First-principles data

Calculations on CoNiCu (space group P3m1) ([11̄00] axis strained uniaxially by -2%) with DFT (PBE) yield a unit-cell edge length a of 2.472 angstrom, a c of 6.227 angstrom, a ρ of 8.995 g/cm³, an avg. NN distance rNN of 2.462 angstrom, a minimum first-shell distance around Cu of 2.472 angstrom and a longest Cu bond length in the first coordination shell of 2.571 angstrom.